Computed values

tetragonal PtGa (P4/mmm) by PBE -> density of states within about 0.4 eV of the Fermi level 0.341 states/eV per atom
monoclinic Co3IrSiGe (Pm) by revPBE -> density of states within about 0.4 eV of the Fermi level 0.897 states/eV per atom, spin polarisation near the Fermi level -25.43 %, largest spin moment on one atom 1.019 μB
InCuO (P-42m) by r2SCAN -> density of states within about 0.4 eV of the Fermi level 0.392 states/eV per atom
orthorhombic Ru2Si (Pnma), +2% equibiaxial strain in (100), other strain components zero by r2SCAN -> density of states within about 0.4 eV of the Fermi level 0.783 states/eV per atom, energy relative to the unstrained cell 20.98 meV/atom, mean in-plane stress, positive in tension 12.17 GPa
hexagonal TaTi2C2Si (P-6m2), +1.6% strain along the [11-20] axis, no transverse cell relaxation by AM05 -> density of states within about 0.4 eV of the Fermi level 0.361 states/eV per atom
monoclinic TiMoGe4 (P2/c), keeping the TiMoSi4 lattice by r2SCAN+rVV10 -> density of states within about 0.4 eV of the Fermi level 0.396 states/eV per atom
monoclinic Hf3Zr2TiN6 (C2/m), +2.4% uniaxial strain parallel to [001] by r2SCAN -> density of states within about 0.4 eV of the Fermi level 0.318 states/eV per atom, energy relative to the unstrained cell 6.855 meV/atom, uniaxial stress, positive in tension 8.458 GPa
trigonal SnPt3SSe7 (P3m1), +2.4% equibiaxial strain in (0001), other strain components zero by PBE+D3(BJ) -> density of states within about 0.4 eV of the Fermi level 0.220 states/eV per atom, energy relative to the unstrained cell 15.59 meV/atom, mean in-plane stress, positive in tension 4.745 GPa